Compound, Case, Theory, Lowest Wiberg bond order from Hf to the ligand's sulfuryl O, Highest Wiberg bond order from Hf to the ligand's sulfuryl O, WBI_min(Hf–OH2), max. WBI(Hf–OH2)
[Hf(SO4)2(H2O)4] species in an aqueous medium, "dodecahedral, singlet, ligand bound by 4 sulfuryl O; ligand, in any protonation state: sulfate", ωB97M-V/SMD//B3LYP-D4 with no outer waters, 0.46, 0.52, 0.37, 0.42